DFT results

We ran RPBE-D3//r2SCAN+rVV10 on SiCl4 on fluorinated wurtzite ZnO(10-10) with 11.9 F/nm² (coverage 0.75 per nm², reacted: split into SiCl3 (on O) and Cl (on Zn), 1 Si-Cl bond opened) (remark: not checked against measurements; the surface is metastable, as it has a lower form; other products may be lower) and found that its reaction energy for chemisorption from the gas, with reaction at the surface (negative = exothermic) is -0.68 eV. We ran rev-vdW-DF2//r2SCAN+rVV10 on CF3COOH on α-cristobalite SiO2(101) with 2.4 trimethylsiloxy and 2.4 OH groups per nm² (coverage 0.61 per nm², reacted: C3H4O2F3 (with CH3 from the surface, on Si)) (remark: not checked against measurements; one of several forms of this termination; other products may be lower) and found that its reaction energy for chemisorption from the gas, with reaction at the surface (negative = exothermic) is -1.49 eV. We ran HSE06-D3//r2SCAN+rVV10 on HBr adsorbed on hydroxylated monoclinic HfO2(-111), with 2.3 terminal OH and 2.3 bridging OH per nm² (coverage 0.76 per nm², reacted: split into Br (on Hf) and H (on O), 1 Br-H bond opened) (remark: not checked against measurements; other products may be lower) and found that its reaction energy for chemisorption from the gas, with reaction at the surface (negative = exothermic) is -1.96 eV. We ran RPBE-D3//r2SCAN+rVV10 on H2S adsorbed on bare 4H-SiC(11-20) (coverage 0.93 per nm², reacted: split into SH (on Si) and H (on C), 1 S-H bond opened) (remark: the same calculation in r2SCAN+rVV10 missed its lab check; other products may be lower) and found that its reaction energy for chemisorption from the gas, with reaction at the surface (negative = exothermic) is -2.89 eV. When a single N atom on β-phase Si3N4(0001) with surface densities of 6.0 nm⁻² NH2 and 6.0 nm⁻² NH (coverage 0.67 per nm², reacted: NH (with H from the surface, on N)) is calculated with rev-vdW-DF2//r2SCAN+rVV10 (remark: not checked against measurements; other products may be lower), the reaction energy for chemisorption from the gas, with reaction at the surface (negative = exothermic) is -3.03 eV. When CF3COOH on Si(111) whose top Si atoms each carry one H (coverage 0.87 per nm², reacted: C2H2O2F3 (with H from the surface, on Si)) is calculated with r2SCAN+rVV10 (remark: not checked against measurements; other products may be lower), the reaction energy for chemisorption from the gas, with reaction at the surface (negative = exothermic) is -1.44 eV. When SiCl4 adsorbed on bare bixbyite Y2O3(111) (coverage 0.52 per nm², reacted: split into SiCl3 (on O) and Cl (on Y), 1 Si-Cl bond opened) is calculated with rev-vdW-DF2//r2SCAN+rVV10 (remark: not checked against measurements; other products may be lower), the reaction energy for chemisorption from the gas, with reaction at the surface (negative = exothermic) is -3.67 eV. We ran rev-vdW-DF2//r2SCAN+rVV10 on the CF/α-Al2O3(0001) adsorption system, fluorinated surface with 15.3 bridging fluorine atoms/nm² (coverage 0.73 per nm², reacted: CF2 (with F from the surface, on Al)) (remark: not checked against measurements; other products may be lower) and found that its reaction energy for chemisorption from the gas, with reaction at the surface (negative = exothermic) is -0.23 eV. We ran rev-vdW-DF2//r2SCAN+rVV10 on SiH2Cl2 on clean Si0.5Ge0.5(100), p(2×2) reconstruction with asymmetric (buckled) dimers (coverage 0.82 per nm², reacted: split into SiH2Cl (on Ge) and Cl (on Si), 1 Si-Cl bond opened) (remark: the same calculation in r2SCAN+rVV10 missed its lab check; one random arrangement of the alloy; other products may be lower) and found that its reaction energy for chemisorption from the gas, with reaction at the surface (negative = exothermic) is -1.75 eV. We ran RPBE-D3//r2SCAN+rVV10 on TaCl5(ads) on bare β-phase Ga2O3(010) (coverage 0.73 per nm², reacted: split into TaCl4 (on Ga and O) and Cl (on Ga), 1 Ta-Cl bond opened) (remark: not checked against measurements; the surface is metastable, as it has a lower form; other products may be lower) and found that its reaction energy for chemisorption from the gas, with reaction at the surface (negative = exothermic) is -4.12 eV. We ran r2SCAN+rVV10 on SiH3 adsorbed on the bare (110) facet of Mo (coverage 0.89 per nm², reacted: split into SiH (on Mo) and 2 × H (on Mo), 2 Si-H bonds opened) (remark: this method missed its lab check; other products may be lower) and found that its reaction energy for chemisorption from the gas, with reaction at the surface (negative = exothermic) is -4.90 eV. We ran RPBE-D3//r2SCAN+rVV10 on SiMe2(NMe2)2 adsorbed on hydroxylated anatase TiO2(001), with 4.7 terminal OH per nm² (coverage 0.78 per nm², reacted: SiC6H19N2 (with H from the surface, unbound)) (remark: not checked against measurements; the real surface's reconstruction is left out; other products may be lower) and found that its reaction energy for chemisorption from the gas, with reaction at the surface (negative = exothermic) is -1.49 eV.